Calculated properties

- trigonal Ga3PAsSb (P3m1, #156), Sb-site Te, 1/4 substitution: WC (remark: doubtful: it includes the strain energy of another functional's geometry) energy of substitution 0.04 eV
- monoclinic gold phosphide (Au2P3) (C2/m, #12), P-site Se (3-fold site), 1/18 substitution: BLYP (remark: doubtful: it includes the strain energy of another functional's geometry) energy of substitution 1.17 eV
- tetragonal gallium phosphide (GaP) (I-4m2, #119), Ga-site Zn, (001)-oriented, in-plane biaxial strain of +2.4%, 1 of 16 sites doped: PBEsol+D3 (remark: doubtful: it includes the strain energy of another functional's geometry) energy of substitution 0.71 eV
- tetragonal Lu-Co-Ga compound LuCoGa5 (P4/mmm, #123), Ga-site Sn (3-fold site), 1/20 substitution: PET-OMat-S (machine-learned potential) energy of substitution 0.60 eV
- orthorhombic hafnium zirconium carbide (HfZrC) (Pmn21, #31), Hf-site Y, 1/8 substitution: DFT-LDA energy of substitution 1.07 eV
- tetragonal ordered Cd0.25Hg0.5Zn0.25Te (I-4, #82), Cd-site Bi, 1/4 substitution: GGA-PBE (remark: doubtful: it includes the strain energy of another functional's geometry) energy of substitution 1.56 eV
- Ga2Al4PAs5 (P3m1), Ge substituting for As (site 5 of 5), 1 in 15: GGA-PBE (remark: doubtful: it includes the strain energy of another functional's geometry) energy of substitution 1.90 eV
- trigonal Al2NP (P3m1, #156), N-site O, 1/9 substitution: MACE-MPA-0 (machine-learned potential) energy of substitution -2.06 eV